Sr2MgBN3 (P4/mmm) by DFT-LDA => mean atomic volume 15 Å³ per atom
Mg<sub>3</sub>Zn<sub>2</sub>Se<sub>2</sub>Te<sub>3</sub> (R3m), +1% biaxial strain in the (10-10) plane by GGA-PBEsol => mean atomic volume 29 Å³ per atom
SrMgZnGa<sub>2</sub> (I-4m2), -0.75% biaxial strain in the (110) plane by rev-vdW-DF2 => mean atomic volume 22 Å³ per atom
LuScHf<sub>2</sub>Ge<sub>8</sub> (Cm) by SevenNet-0 (machine-learned potential) => mean atomic volume 19 Å³ per atom
Hg<sub>8</sub>SeTe<sub>7</sub> (P-42m) by GGA-PBEsol => mean atomic volume 34 Å³ per atom
BaCaNb<sub>2</sub>B<sub>8</sub> (Immm) by r²SCAN => mean atomic volume 11 Å³ per atom
BeSiSb<sub>2</sub> (I-42d) by SCAN+rVV10 => mean atomic volume 24 Å³ per atom
Cs<sub>2</sub>KRbPt<sub>2</sub>C<sub>4</sub> (Cm), -1% biaxial strain in the (010) plane by GGA-PBEsol => mean atomic volume 26 Å³ per atom
Zn<sub>2</sub>GeSiAs<sub>4</sub> (I-4) by r²SCAN => mean atomic volume 22 Å³ per atom
SSeTe2Ti2 (#6) by optB88-vdW => mean atomic volume 25 Å³ per atom
AgCu2InS4 (I-42m) by PBEsol+D3(BJ) => mean atomic volume 19 Å³ per atom
Al<sub>4</sub>Se<sub>3</sub>STe<sub>2</sub> (C2) by HISS => mean atomic volume 26 Å³ per atom
LiScS2 (I41/amd) by DFT-LDA => mean atomic volume 17 Å³ per atom
Cd2HgMgSe4 (Pmm2) by r2SCAN+D3(BJ)+SOC => mean atomic volume 28 Å³ per atom
RbAgGaF<sub>6</sub> (C2) by DFT-LDA => mean atomic volume 16 Å³ per atom
Sr<sub>2</sub>Ni<sub>2</sub>OSe<sub>2</sub>F<sub>2</sub> (I4/mmm), at 12 GPa by PET-OMat-S (machine-learned potential) => mean atomic volume 15 Å³ per atom